First-principles data

Formula, Symmetry, System, Functional, Remark, Result
InGaZnO4, P2/m, "Mn on Ga's site, Ga and Zn ordered in rows, charge 0, spin 2, about Cs symmetry, nucleus: In with 6 O at 2.14 to 2.25 Å, 3.63 Å from the atom with the most spin, mean of 2 alike", PBEsol on HSE06 geometries, -, net unpaired spin inside the atomic Voronoi polyhedron 0.004 electrons
β-gallium sesquioxide, C2/m, "complex formed by an O monovacancy and an In dopant on a Ga site, charge 0, on the O site with 3 Ga at 1.84 to 1.94 Å and the Ga site with 4 O at 1.84 to 1.87 Å", r2SCAN meta-GGA, -, Bader charge of one Ga atom 2.1 Å from the defect center 1.40 e; average Bader charge of 3 O atoms 2.5 Å from the defect center -1.29 e; Bader charge of one Ga atom 2.6 Å from the defect center 1.87 e; average Bader charge of 2 O atoms 2.8 Å from the defect center -1.31 e; Bader charge of one O atom 3.0 Å from the defect center -1.31 e; average Bader charge of 3 O atoms 3.1 Å from the defect center -1.30 e
3-atom copper nucleus on the clean distorted cubic TaN(100) surface, -, unreacted with the surface, DFT (PBEsol), "the same calculation in r2SCAN+rVV10 missed its lab check; a soft, vacancy-free slab, unlike the real crystal", energy of the heaped or upright form less the flat-lying form 0.55 eV
amorphous GaZnO_x (Ga/Zn = 1/1), -, "Zn atom (neighbours O at 1.81, 1.90 and 1.90 Å; nearest metal Zn at 2.92 Å; 2.35 Å from the defect) at an O vacancy (charge +2; the missing O was bonded to 1 Ga and 3 Zn; nearest metals Zn at 2.0 Å, Zn at 2.3 Å, Zn at 2.5 Å, Ga at 3.2 Å and Ga at 3.2 Å)", LAK ΔSCF on r2SCAN geometries, "not checked against measurements; a learned potential made the glass; includes a lasting rearrangement of the glass; without the cell's charged background, about 0.2 eV higher per unit of positive charge", "EB(Zn 2p) − ⟨EB(Zn 2p, defect-free film)⟩ 0.82 eV"
[NbO(H2PO4)(OH)2(H2O)2] dissolved in water, -, "distorted octahedral, singlet, ligand bound by 1 phosphoryl O, protonated at phosphoryl O ×2; ligand, in any protonation state: phosphate", B3LYP-D4/C-PCM with no outer waters, -, internuclear distance between the most positively charged H and the O bonded to it 0.972 angstrom; ZPE 308.4 kJ mol⁻¹; coordination number of the Nb center 6
the gas-phase reaction GaMe2(NC4H8) → GaMe2 + NC4H8, -, NC4H8: pyrrolidino, ωB97M(2)//PBE0-D3(BJ), not checked against measurements, BDE_298 337.8 kJ mol⁻¹
cubic elemental silicon, Fd-3m, "B on Si's site at the 90° Shockley partial, Burgers vector 1/6⟨112⟩, line along ⟨110⟩, glide plane (111), core structure: glide set, with the double-period reconstruction, one defect per 15.4 Å of line", HSE06 on r2SCAN geometries, the same calculation in r2SCAN missed its lab check, binding energy to the dislocation in charge state -1 (positive = attractive) 0.40 eV
α-quartz silicon(IV) oxide, -, "native Si interstitial, charge +3, spin 1/2, about C1 symmetry, nucleus: O with 3 Si at 1.72 to 1.78 Å, 1.78 Å from the atom with the most spin", r2SCAN on HSE06 geometries, this charge is never the stable one; in a test radical the isotropic part was over 25% off the all-electron value, ¹⁷O A_iso -61.9 MHz; anisotropic ¹⁷O hyperfine coupling constant b (A∥ = a + 2b) -8.22 MHz
"tetragonal (P42/nmc) phase of ZrO2 doped with Er on 6.25% of cation sites, with 1.56% of the O sites vacant for charge compensation", -, "stress-free, one quasi-random Zr30Er2O63 cell", HSE06 on r2SCAN+rVV10 geometries, not checked against measurements; 4f levels left out, "ΔE_HOMO relative to the polar Pca2_1 phase, aligned at the anions -0.12 eV; conduction band edge relative to that of the polar Pca21 phase, with levels aligned at the anions 0.68 eV"
second transition state in the aqueous oxidation of the Si-Si bond of Si(SiH3)(PH2)(OH)-SiH3 (a cluster model of silicon with phosphorus) by HO2⁻, -, "3 further explicit waters, etchant at 1 mol/L, multistep oxidation; at this point: Si-O forms, Si-Si breaks, O-O breaks and H transfer", ωB97M-V/SMD//B3LYP-D4, -, Si(central)–Si(leaving) Wiberg index 0.66; IAO charge on the central Si atom 0.90 e; IAO charge q(Si) of the leaving atom 0.26 e
dissociative electron attachment to gas-phase WOCl4(OH2) yielding Cl⁻ and WOCl3(OH2), -, -, B2GP-PLYP-D3(BJ)//ωB97X-D3(BJ), not checked against measurements, thermochemical threshold Eth(0 K) -0.77 eV
NH-terminated TiN(111) (1 ML of NH on the sites of the next N layer), -, "N atom (in C6H18HfN3; bonded to 2 C and Hf; accepting an H bond from N; one of 3 alike) of the adsorbed product of the step N-H* + Hf(NMe2)4 → N-Hf(NMe2)3* + HNMe2, coverage 1.08 per nm²", RPBE ΔSCF on r2SCAN+rVV10 geometries, not checked against measurements; an idealized termination; the product may have lower forms; the hole is probably overscreened in this small cell, N 1s XPS chemical shift vs. N bonded to 2 C and Hf in tetrakis(dimethylamido)hafnium vapor with the work function of the adsorbate-free surface added -2.57 eV
wurtzite aluminium nitride, P63mc, "W dopant on an Al site, charge +3, no free-carrier scattering, averaged over directions", HSE06 (partly with r2SCAN force constants) + T-matrix and Boltzmann transport, the same calculation in r2SCAN missed its lab check on dopants that give free carriers; the defect's scattering is probably a little low, "lattice thermal conductivity κL (300 K, 1e17 defects/cm³) 337 W/mK; phonon thermal conductivity at 300 K and a defect density of 1 × 10¹⁸ cm⁻³ 314 W/mK; phonon contribution to the thermal conductivity at 300 K with 1 × 10¹⁹ defects per cm³ 224 W/mK; κ_latt(300 K) at a defect concentration of 1×10²⁰ cm⁻³ 86.9 W/mK"
gaseous (tert-butylimido)tris(dimethylamido)tantalum (Ta(NtBu)(NMe2)3), -, "C atom (bonded to 3 H and C; one of 3 alike), isolated molecule", r2SCAN+rVV10, -, C-H bond distance 1.09 angstrom; carbon–carbon bond length 1.53 angstrom
Se on S's site in free-standing monolayer 1T-HfS2, -, -, r2SCAN+rVV10, -, thermodynamically stable charge state with the Fermi level at mid-gap 0.00 e
Al2O3/Al0.25Ga0.75N(0001), -, O atom (bonded to 4 Al at 1.83 to 2.01 Å; 2.2 Å from the defect's centre; 2.6 Å into the amorphous Al2O3 from the interface at the Ga face (0001) of Al0.25Ga0.75N) at an O vacancy (charge +2; 0.8 Å into the amorphous Al2O3 from the interface at the Ga face (0001) of Al0.25Ga0.75N) in a stack, r2SCAN ΔSCF on HSE06 geometries, atoms' shifts narrowly missed their lab check; one small model of the interface; the glass has partly ordered, O 1s chemical shift from the average binding energy in the bulk-like region of the amorphous Al2O3 in the absence of the defect 2.03 eV
amorphous In-Ga-Zn oxide (In:Ga:Zn = 1:3:2), -, "Zn atom (bonded to 4 O at 1.94 to 2.06 Å), defect-free, quenched sample 1", r2SCAN meta-GGA, such values missed their lab check; a learned potential made the glass, ⁶⁷Zn NMR quadrupolar coupling parameter C_Q 18.9 MHz; asymmetry ηQ of the quadrupole coupling tensor 0.44
cubic cobalt disilicide, Fm-3m, "vacancy-mediated Cu diffusion, on Si's site, paired with a vacancy of Si", PBEsol on r2SCAN geometries, not checked against measurements; a structure wasn't relaxed in its final electronic state, "vacancy–solute binding energy, positive for attraction 0.08 eV"
wurtzite zinc monoxide, -, "La dopant on a Zn site, charge +1, no free-carrier scattering, 1e20 defects/cm³, averaged over directions", PBEsol (partly with r2SCAN force constants) + T-matrix and Boltzmann transport, the same calculation in r2SCAN missed its lab check on dopants that give free carriers; the defect's scattering is probably a little low, 200 K lattice thermal conductivity 35.2 W/mK; 400 K lattice thermal conductivity 19.6 W/mK; 600 K lattice thermal conductivity 13.2 W/mK
"H-transfer step from adsorbed SiH2Cl2 to the Ni(111) surface, SiH2Cl2* → SiHCl2* + H*", -, -, harmonic transition-state theory on optB88-vdW//rev-vdW-DF2, "the same calculation in rev-vdW-DF2 missed its lab check on barriers; it probably has a faster way to split; no saddle, as the path falls straight to the products; a reactant or product has no intact minimum", "log10 kb (s⁻¹ per site, unit coverages) at 300 °C 9.6"
cubic aluminium antimonide, F-43m, "As dopant on an Al site, neutral", PBEsol (partly with r2SCAN force constants) + T-matrix and Boltzmann transport, "the same calculation in r2SCAN missed its lab check; from a small supercell, whose images affect the defect strongly", "lattice thermal conductivity κL (300 K, 1e17 defects/cm³) 40.6 W/mK; phonon thermal conductivity at 300 K and a defect density of 1 × 10¹⁸ cm⁻³ 39.2 W/mK; phonon contribution to the thermal conductivity at 300 K with 1 × 10¹⁹ defects per cm³ 31.7 W/mK; κ_latt(300 K) at a defect concentration of 1×10²⁰ cm⁻³ 17.1 W/mK; κ_lat(300 K) at a defect concentration of 1×10²¹ cm⁻³ 5.98 W/mK"
BH3 adsorbed on the Ru (10-15) facet, -, -, RPBE//rev-vdW-DF2, the same calculation in rev-vdW-DF2 missed its lab check on binding energies, "harmonic-oscillator adsorption free energy at 10 Pa, 200 °C -1.17 eV; harmonic-oscillator adsorption free energy at 10 Pa, 300 °C -0.92 eV; harmonic-oscillator adsorption free energy at 10 Pa, 400 °C -0.68 eV"
isolated neutral Al–Zn atom pair, -, "lowest electronic state found, classical scattering by the repulsive part of the potential, by centre-of-mass energy", scalar-relativistic CCSD(T), not checked against measurements, σMT(E = 100 eV) 2.94 Å²; σMT(E = 300 eV) 1.75 Å²; σMT(E = 1000 eV) 0.863 Å²; σMT(E = 3000 eV) 0.398 Å²
metal-ferroelectric-metal stack of (001)-oriented P4mm BaTiO3 and Ag(001) electrodes at zero bias, -, "16 cation planes thick, ending in TiO2 below and BaO above, fcc Ag strained to fit the film, abrupt single-domain model, polarized toward the top interface", LDA on r2SCAN+rVV10 geometries, "not checked against measurements; carriers spilled into the film in r2SCAN+rVV10, so barriers and fields reflect a pinned band edge, not the interface", out-of-plane electric field in the film (negative when opposite to the polarization) 0.0 MV/cm
bare Rh(111) surface, -, "C atom (in C10H10Co2O4; bonded to O and Co, and to 3 Rh of the surface) of reacted dicobalt hexacarbonyl tert-butylacetylene (split into C10H10Co2O4 (on Rh) and 2 × CO (on Rh)), coverage 1.01 per nm²", r2SCAN+rVV10, other products may be lower, C-O bond distance 1.22 angstrom; C-Co bond distance 1.83 angstrom; distance from C to the nearest surface Rh atom 2.15 angstrom; maximum C–Rh bond distance to the substrate 2.33 angstrom; vertical distance above the highest heavy atom of the adsorbate-free surface 1.7 angstrom
amorphous oxide with a metal composition of In:Ga:Zn = 5:1:3, -, "O atom (bonded to 2 In, 1 Ga and 1 Zn; 2.27 Å from the defect) at interstitial H (charge +1; as a hydroxyl; nearest metals In at 2.3 Å, In at 2.5 Å, In at 2.6 Å, Ga at 2.6 Å and In at 3.2 Å)", r2SCAN meta-GGA, such values missed their lab check; a learned potential made the glass, NQCC C_Q for ¹⁷O -3.74 MHz; asymmetry ηQ of the quadrupole coupling tensor 0.53
hydrogen interstitial (H_i) in amorphous In-Ga oxide with In:Ga = 2:1, -, 180-atom sample no. 8, r2SCAN + transition-state theory, "a learned potential made the glass; the activation energy is too high, to judge by measurements", "Arrhenius activation energy of the defect diffusivity (q = +1, 100–400 °C) 1.33 eV; log₁₀(D₀ / cm² s⁻¹) for charge state +1, 100–400 °C -1.4"
HfO2/Si(001) interface, -, O atom (bonded to 2 Si at 1.62 to 1.70 Å with an angle of 165°; 1.7 Å from the defect's centre; 0.1 Å into the Si from the interface) at a Si dangling bond (backed by two Si and one O) (charge -1; 0.3 Å into the Si from the interface) in a stack, PBEsol ΔSCF on HSE06 geometries, atoms' shifts narrowly missed their lab check; one small model of the interface; includes this model's interface dipole, "O 1s chemical shift from the average binding energy in the bulk-like region of the amorphous HfO2 in the absence of the defect -0.16 eV; O 1s ΔBE (initial-state part, ref. mean BE inside a-HfO2 without the defect) -0.09 eV; O 1s final-state shift, referenced to the mean peak position in the interior of the pristine amorphous HfO2 -0.07 eV"
Ge-substituted wurtzite Al0.67Sc0.33N (cation-site fraction 6.25%) with compensating cation vacancies (cation-site fraction 2.08%), -, "stress-free, one quasi-random Al28Sc16Ge3N48 cell", DFT-LDA, the same calculation in r2SCAN+rVV10 missed its lab check, ε∞ (E ⊥ c) 5.47; high-frequency dielectric constant parallel to the c axis 5.74
"silicon nitride wet-etch step in which water, aided by H3PO4, cleaves the Si-N bond of the model cluster Si(OH)3-NH2 in aqueous solution", -, "3 further explicit waters, etchant at 1 mol/L, associative path", DLPNO-CCSD(T)/CBS//B3LYP-D4 plus ωB97M-V/SMD solvation, this method missed its lab check; the change with temperature is unreliable; ωB97M-V's Si-N barriers are far below those from measured etch rates, base-10 logarithm of the per-bond Eyring rate in s⁻¹ at 80 °C and an etchant concentration of 1 mol L⁻¹ 5.0; base-10 logarithm of the per-bond Eyring rate in s⁻¹ at 160 °C and an etchant concentration of 1 mol L⁻¹ 6.0
Ta, Im-3m, interstitial Co, PBEsol on r2SCAN geometries, not checked against measurements, "dissolution energy of Co, referenced to bulk Co 2.61 eV"
gaseous RuEt, -, name: ethylruthenium, binary-encounter-Bethe (BEB) theory on Hartree-Fock orbitals with an ωB97M-V threshold, "not checked against measurements; Hartree-Fock's electronic state may differ from DFT's; a species has a lower, rearranged form", "kiz (Maxwellian, Te = 2 eV) 7.8e-16 m³/s; kiz (Maxwellian, Te = 3 eV) 4.5e-15 m³/s; kiz (Maxwellian, Te = 5 eV) 2.3e-14 m³/s; kiz (Maxwellian, Te = 10 eV) 9.9e-14 m³/s"